Simulation summary

PBEsol gives LuAgV4O12 (P-1) (under biaxial strain of +1% in the (001) plane, other dimensions fixed) (remark: doubtful) a mean electron mass of 2.55 electron masses.
PBE predicts that MgZn5O6 (Cm) (uniaxial [100] strain of +2.4%) has a mean electron mass of 0.19 electron masses.
PBEsol predicts that PbCdSe2 (P3m1) has a mean electron mass of 0.34 electron masses.
optB88-vdW predicts that WMoS4 (Pmma) (lattice fixed to that of WMoSe4) has a mean electron mass of 0.53 electron masses.
optB88-vdW gives HfSnS4 (P-3m1) a mean electron mass of 0.46 electron masses.
PBE+D3(BJ) gives HfSnCl8 (P2) (remark: doubtful) a mean electron mass of 3.09 electron masses.
PBE predicts that Hf2Zr3O10 (R-3m) (uniaxial [0001] strain of -2%) has a mean electron mass of 0.92 electron masses.
r2SCAN gives Sc2GaAlO6 (P-6m2) a mean electron mass of 0.58 electron masses.
revPBE gives In2Al3BN6 (P3m1) (remark: doubtful: the gap is so narrow that the bands may be inverted) a mean electron mass of 0.18 electron masses.
PBEsol gives HfTi3O8 (C222) (uniaxial [100] strain of +2.25%) a mean electron mass of 0.65 electron masses.
LDA (VWN) gives a sheet of YCl3 (+1.5% biaxial strain in its plane) a mean electron mass of 2.35 electron masses.
PBE+D3(BJ) gives MgHgSe2 (R3m) (at a pressure of 4.5 GPa) (remark: doubtful: the cell isn't fully relaxed) a mean electron mass of 0.05 electron masses.
TPSS gives InGa3N4 (P3m1) a mean electron mass of 0.09 electron masses.
PBEsol predicts that Ba3HfTi2O9 (Pmm2) (uniaxial strain ∥ [010]: +1.6%, transverse dimensions constant) has a mean electron mass of 0.74 electron masses.
PBE+D4 predicts that Ga2AlSbAs2 (I-4m2) has a mean electron mass of 0.03 electron masses.
r2SCAN gives gamma-HMnO2 a mean electron mass of 1.56 electron masses.
PBE+D3(BJ) predicts that GeSi3O8 (C2) (ε_biax = -1% in the (001) plane) has a mean electron mass of 0.60 electron masses.
PBEsol predicts that Cs2CdS2O6 (R-3m) has a mean electron mass of 0.57 electron masses.
r2SCAN predicts that K2WO4 (C2/m) (ε_biax = +1.6% in the (001) plane) has a mean electron mass of 0.61 electron masses.
PBEsol gives K2NiF4-type Sr2SnO4 (I4/mmm) (ε_biax = +2% in the (100) plane) a mean electron mass of 0.34 electron masses.
PBE predicts that tetragonal perovskite PbTiO3 (under biaxial strain of -3.6% in the (110) plane, other dimensions fixed) (remark: doubtful) has a mean electron mass of 0.82 electron masses.
PBEsol gives CoSbS (P213) (-2.4% biaxial strain in the (001) plane) a mean electron mass of 4.53 electron masses.
vdW-DF-cx gives Sr2CaHf2O7 (I4mm) a mean electron mass of 0.50 electron masses.
revPBE predicts that ScPb2NbO6 (P4/mmm) (remark: doubtful) has a mean electron mass of 0.44 electron masses.